Calculated properties

At the r2SCAN+rVV10 level, a shorted MIM capacitor with a wurtzite Al0.67Sc0.33N(0001) dielectric and Pt(111) electrodes (8 cation planes thick, ordered alloy with zigzag chains of the rarer cation, fcc Pt strained to fit the film, abrupt single-domain model, with 1/3 H added for each outermost cation at its top interface, polarized toward the top interface) (remark: not checked against measurements) shows a normal component of the zero-field polarization for the geometry of the film's central layers, measured from the centrosymmetric layered hexagonal structure of 107.7 μC cm⁻², an electric flux density at the center of the film of 108.5 μC cm⁻², a mid-film strain along the film normal, referenced to bulk with identical in-plane lattice constants of 0.2 % and a bulk ⟨Δz⟩ (mean out-of-plane polar cation–anion offset) of 0.50 Å.
At the PBEsol level, the Al adatom on Al-terminated L12 Al3Sc(210) (ideal cut, lowest-energy termination) (remark: the same calculation in r2SCAN missed its lab check on pure metals' adatoms; this ideal face wouldn't be stable in equilibrium) shows a diffusion barrier Em along [001] of 0.13 eV, a hopping barrier across [001] of 1.61 eV and a migration barrier across [001] relative to the lowest metastable state on the path of 1.61 eV.